{"formula": "YCuSi", "sg": "P63/mmc", "case": "neutral Cu vacancy, 24-atom cell, from the pure elements", "xc": "r2SCAN", "defect formation enthalpy ΔH_f [eV]": 1.30}
{"formula": "AgPd₂Sr₅", "sg": "Fmmm", "case": "neutral interstitial N atom, relative to the pure elements, supercell of 32 atoms", "xc": "PBEsol", "remark": "doubtful: it relaxed to a cell whose proportions differ from the given one's by over 8%", "defect formation enthalpy ΔH_f [eV]": -0.61}
{"formula": "Hf5Ga2C3", "sg": "C2/m", "case": "neutral C vacancy (site 1 of 2), 30-atom cell, from the pure elements", "xc": "HSE06", "remark": "doubtful: it includes the strain energy of another functional's geometry", "defect formation enthalpy ΔH_f [eV]": 3.56}
{"formula": "ordered PtSSe₀.₅Te₀.₅", "sg": "Cm", "case": "neutral vacant Se site (site 1 of 2), relative to the pure elements, supercell of 36 atoms", "xc": "HSE06+D3(BJ)", "remark": "doubtful: it includes the strain energy of another functional's geometry", "defect formation enthalpy ΔH_f [eV]": 2.48}
{"formula": "Fe₄ZrCaSi₄", "sg": "P4/mmm", "case": "neutral vacant Si site (4-fold site), relative to the pure elements, supercell of 40 atoms", "xc": "SevenNet-l3i5 (machine-learned potential)", "defect formation enthalpy ΔH_f [eV]": 3.30}
{"formula": "CdPb₂S₃", "sg": "P3̄m1", "case": "neutral vacant Cd site, relative to the pure elements, supercell of 24 atoms", "xc": "HSE06", "remark": "doubtful: it includes the strain energy of another functional's geometry", "defect formation enthalpy ΔH_f [eV]": 2.71}
{"formula": "Zr4InN2", "sg": "Cmcm", "case": "neutral N vacancy, 28-atom cell, from the pure elements", "xc": "HSE06", "remark": "doubtful: it includes the strain energy of another functional's geometry", "defect formation enthalpy ΔH_f [eV]": 4.08}
{"formula": "GaNi₂Mg₃", "sg": "Fd3̄m", "case": "neutral Mg-on-Ni antisite defect, relative to the pure elements, supercell of 24 atoms", "xc": "SevenNet-l3i5 (machine-learned potential)", "defect formation enthalpy ΔH_f [eV]": 1.11}
{"formula": "Sb₃AsTe₃", "sg": "C2/m", "case": "neutral vacant Te site (site 2 of 3), relative to the pure elements, supercell of 42 atoms", "xc": "optPBE-vdW", "remark": "doubtful: it includes the strain energy of another functional's geometry", "defect formation enthalpy ΔH_f [eV]": 1.37}
{"formula": "GaIr₄Y₄", "sg": "C2/m", "case": "neutral Ir self-interstitial, relative to the pure elements, supercell of 27 atoms", "xc": "r2SCAN", "defect formation enthalpy ΔH_f [eV]": 1.36}
{"formula": "Al₃Co₂Ti", "sg": "P4/mmm", "case": "neutral Ti-on-Co antisite defect, relative to the pure elements, supercell of 24 atoms", "xc": "HSE06", "remark": "doubtful: it includes the strain energy of another functional's geometry", "defect formation enthalpy ΔH_f [eV]": 1.99}
{"formula": "Cu₆YGe₂", "sg": "P4/mmm", "case": "neutral interstitial B atom, relative to the pure elements, supercell of 36 atoms", "xc": "rMS-RPBEl", "remark": "doubtful: it includes the strain energy of another functional's geometry", "defect formation enthalpy ΔH_f [eV]": 1.61}
{"formula": "Zn₃PtBa", "sg": "I4mm", "case": "neutral vacant Pt site, relative to the pure elements, supercell of 25 atoms", "xc": "LDA", "remark": "doubtful: it includes the strain energy of another functional's geometry", "defect formation enthalpy ΔH_f [eV]": 1.98}
{"formula": "ZnHgMgS₃", "sg": "P3m1", "case": "neutral Zn self-interstitial, relative to the pure elements, supercell of 48 atoms", "xc": "LDA", "remark": "doubtful: it includes the strain energy of another functional's geometry", "defect formation enthalpy ΔH_f [eV]": 1.07}
{"formula": "AuPt₂Ba₆", "sg": "P3̄1m", "case": "neutral Au-on-Pt antisite defect, relative to the pure elements, supercell of 27 atoms", "xc": "r2SCAN+D3(BJ)", "remark": "doubtful", "defect formation enthalpy ΔH_f [eV]": 0.56}
{"formula": "YNi11Si", "sg": "C2/m", "case": "neutral N interstitial, 26-atom cell, from the pure elements", "xc": "HSE06", "remark": "doubtful: it includes the strain energy of another functional's geometry", "defect formation enthalpy ΔH_f [eV]": 0.75}
{"formula": "NbTiZr₂N₄", "sg": "P6̄m2", "case": "neutral vacant N site (7-fold site), relative to the pure elements, supercell of 72 atoms", "xc": "SevenNet-l3i5 (machine-learned potential)", "defect formation enthalpy ΔH_f [eV]": 2.51}
{"formula": "ZrAg2In", "sg": "P4mm", "case": "neutral Zr-on-Ag antisite (12-fold site), 32-atom cell, from the pure elements", "xc": "r2SCAN", "defect formation enthalpy ΔH_f [eV]": 0.06}
{"formula": "SnNiNb", "sg": "P6₃/mmc", "case": "neutral vacant Sn site, relative to the pure elements, supercell of 36 atoms", "xc": "HSE06", "remark": "doubtful: it includes the strain energy of another functional's geometry", "defect formation enthalpy ΔH_f [eV]": 3.14}
{"formula": "Ga₂ZnGeO₆", "sg": "P3̄m1", "case": "neutral Ge-on-Ga antisite defect, relative to the pure elements, supercell of 40 atoms", "xc": "vdW-DF-cx", "remark": "doubtful: it includes the strain energy of another functional's geometry", "defect formation enthalpy ΔH_f [eV]": 1.79}
{"formula": "ordered In₀.₆₂₅Ga₀.₃₇₅As", "sg": "P3m1", "case": "neutral vacant As site (next to 4 In), relative to the pure elements, supercell of 32 atoms", "xc": "HSE06", "remark": "doubtful: it includes the strain energy of another functional's geometry", "defect formation enthalpy ΔH_f [eV]": 2.56}
{"formula": "VCuAg₂Te₄", "sg": "P4̄2m", "case": "neutral Cu-on-Ag antisite defect, relative to the pure elements, supercell of 32 atoms", "xc": "PBEsol", "defect formation enthalpy ΔH_f [eV]": -0.17}
{"formula": "Pd₃Ti₅", "sg": "P4/mmm", "case": "neutral vacant Pd site (site 2 of 2), Ti-rich case, periodic cell with 32 atoms", "xc": "r2SCAN", "defect formation enthalpy ΔH_f [eV]": 1.29}
{"formula": "AlCoFe", "sg": "P3m1", "case": "neutral Al-on-Co antisite defect (14-fold site), relative to the pure elements, supercell of 36 atoms", "xc": "PBEsol", "defect formation enthalpy ΔH_f [eV]": 0.50}